amorphous multicomponent oxide with In, Ga and Zn cations in a mole ratio of 2:1:3, In atom (bonded to 5 O; 2.60 Å from the defect) at two interstitial H from a split H2 (charge 0; as one H on metal and a hydroxyl; the metals nearest to either H are Zn at 1.7 Å, Zn at 1.8 Å, Zn at 2.2 Å, In at 2.6 Å and In at 2.8 Å) / LAK on r2SCAN geometries (remark: such values missed their lab check, which had only other elements; a learned potential made the glass; the sign means little, as η is near 1) / ¹¹⁵In C_Q -195 MHz
amorphous indium-zinc oxide (5:1 In:Zn), In atom (bonded to 6 O; 3.68 Å from the defect) at an O vacancy holding one H (charge +1; as H on metal; the missing O was bonded to 1 In and 2 Zn; nearest metals Zn at 1.8 Å, Zn at 1.9 Å, In at 2.0 Å, In at 3.2 Å and In at 3.7 Å) / LAK on r2SCAN geometries (remark: such values missed their lab check, which had only other elements; a learned potential made the glass) / ¹¹⁵In C_Q -228 MHz
amorphous In-Ga-Zn oxide (In:Ga:Zn = 3:1:1), In atom (bonded to 5 O; to 6 O without the defect; 2.50 Å from the defect) at an O vacancy (charge +2; the missing O was bonded to 2 In and 2 Zn; nearest metals Zn at 2.2 Å, In at 2.5 Å, Zn at 2.6 Å, In at 2.7 Å and Zn at 3.6 Å) / HSE06 on r2SCAN geometries (remark: such values missed their lab check, which had only other elements; a learned potential made the glass) / ¹¹⁵In C_Q -314 MHz
amorphous indium-gallium oxide (1:2 In:Ga), In atom (bonded to 5 O at 2.03 to 2.31 Å), defect-free, quenched sample 8 / r2SCAN with semicore states (remark: such values missed their lab check, which had only other elements; a learned potential made the glass; the sign means little, as η is near 1) / ¹¹⁵In C_Q 213 MHz